r2SCAN gives the (110) surface of YScAgCu in F-43m (9.7 Å film) a density of states N(E) averaged over approximately EF ± 0.2 eV of 0.883 states/eV per atom.
r2SCAN gives Au3In4Sb2(010) surface in Immm (7.0 Å thin film) (remark: doubtful: the cell's symmetry or starting geometry may have kept it from a lower structure) a density of states N(E) averaged over approximately EF ± 0.2 eV of 0.391 states/eV per atom.
PBEsol gives ScZrRuIr in F-43m a density of states N(E) averaged over approximately EF ± 0.2 eV of 0.255 states/eV per atom, a G_Hill of 85.41 GPa, a Hill Young's modulus EH of 223.0 GPa, an elastic modulus C11 of 314.8 GPa, an elastic modulus C12 of 129.5 GPa and an elastic modulus C44 of 80.89 GPa.
r2SCAN gives the (110) surface of MgScHfFe in P4mm (6.5 Å film) (remark: doubtful) a density of states N(E) averaged over approximately EF ± 0.2 eV of 0.858 states/eV per atom.